tetragonal CuZrSi₂ [P4/nmm] was studied in mBEEF, where its energy of formation equals -0.48 eV per atom.

Ta4Nb2Mo3W3 [I4/mmm] was studied in LDA (remark: doubtful: it includes the strain energy of another functional's geometry), where its energy of formation equals -0.12 eV per atom.

Au2BrI [P42cm] was studied in r2SCAN (remark: doubtful: it includes the strain energy of another functional's geometry), where its energy of formation equals -0.22 eV per atom.

tetragonal PbW₄La₂SiGe₂C₂ [I4mm] was studied in rev-vdW-DF2, where its energy of formation equals -0.14 eV per atom.

Within rev-vdW-DF2, rhombohedral HfLaAs₂ [R3̄m] is found to have an energy of formation of -1.33 eV per atom.

Within MS-PBEl, cubic Fe₂LaSrO₆ [Fm3̄m] is found to have an energy of formation of -2.19 eV per atom.

BiSbS2Te [P2/m] was studied in rVV10, where its energy of formation equals -0.28 eV per atom.

Within HSE06, orthorhombic ordered Ta₀.₅Nb₁.₅Ni [Amm2] is found to have an energy of formation of -0.07 eV per atom.

Within rVV10, monoclinic Ga₂Se₅ [C2/m] is found to have an energy of formation of -0.36 eV per atom.

ScCuS2 [R-3m] was studied in optB86b-vdW, where its energy of formation equals -1.33 eV per atom.

Within vdW-DF-cx, Ga4NAs2Sb [I-4] (remark: doubtful: it includes the strain energy of another functional's geometry) is found to have an energy of formation of -0.20 eV per atom.

Within r2SCAN, orthorhombic Zn₃CdTeSSe₂ [Amm2] is found to have an energy of formation of -0.70 eV per atom.

Within HSE06, tetragonal Pt₂NbMg [P4/mmm] is found to have an energy of formation of -0.87 eV per atom.

tetragonal RhRuHf₂ [P4/mmm] was studied in HSE06 (remark: doubtful: it includes the strain energy of another functional's geometry), where its energy of formation equals -0.99 eV per atom.

Within r2SCAN, rhombohedral PtPdSr₂ [R3m] is found to have an energy of formation of -0.64 eV per atom.

Ti2Nb2Ru [R-3m] was studied in LDA, where its energy of formation equals -0.21 eV per atom.